{"compound": "gas-phase fragmentation of the loose ion–neutral complex TiF4(OH2)⁻ to F⁻ + TiF3(OH2)", "method": "ωB97M-V//ωB97X-D3(BJ)", "remark": "not checked against measurements", "reaction energy for dissociation at 0 K [eV]": 3.74}